Computed values

the aqueous cleavage of the Si-P bond of SiH2(OH)-PH2 (a cluster model of phosphorus-doped silicon) by HF with H3O⁺ (associative mechanism, 3 additional explicit waters, preformed etchant complex at 1 mol/L) was studied in r2SCAN-D4/SMD//B3LYP-D4 (remark: this method missed its lab check), where its Gibbs energy of the fourth transition state relative to the separated reactants (Si-P breaks, Si-O breaks and H transfer, 25 °C) equals -1.2 kJ/mol and its Gibbs energy of the product complex relative to the separated reactants (25 °C) equals -64.4 kJ/mol. Within ωB97M-V/C-PCM//B3LYP-D4, Ti-O bond breaking by H2O2(aq), without O-O scission, in TiO2 modeled as a Ti(OH)2F-OTi(OH)3 cluster (3 additional explicit water molecules, 1 M etchant, pathway in which the metal first binds the incoming group) (remark: this method missed its lab check; includes the metal's uptake of water; the metal may hold too few waters; forms with a further bridge, which can be much lower, were left out) is found to have a Gibbs energy of the fourth transition state relative to the separated reactants (Ti-O breaks, 25 °C) of -14.8 kJ/mol and a Gibbs energy of the product complex relative to the separated reactants (25 °C) of -27.8 kJ/mol. Within r2SCAN-D4/SMD//B3LYP-D4, the aqueous cleavage of the Si-N bond of Si(NH2)3-NH2 (a cluster model of silicon nitride) by NH3 (3 further explicit waters, etchant at 1 mol/L, associative path) (remark: this method missed its lab check; in ωB97M-V/SMD it lies below a neighboring minimum, so is no barrier from that side) is found to have a Gibbs energy of the fourth transition state relative to the separated reactants (Si-N breaks, 25 °C) of 50.9 kJ/mol. Ge–N bond breaking by OH⁻(aq) in the GeF3-NH2 cluster model of an oxidized Ge nitride surface (3 added explicit waters, c(etchant) = 1 mol/L, along the associative path) was studied in PBE0-D3(BJ)/SMD//B3LYP-D4 (remark: this method missed its lab check), where its Gibbs energy of the fourth transition state relative to the separated reactants (Ge-N breaks, 25 °C) equals -77.5 kJ/mol and its Gibbs energy of the product complex relative to the separated reactants (25 °C) equals -107.9 kJ/mol.